Computed values

Within r2SCAN+D4, C2H4O3Se (P-1, No. 2) is found to have a net spin moment of 0.00 μB/atom. Within HSEsol, CuPS3 (C222, No. 21) is found to have an atomic volume of 18.9 Å3/atom.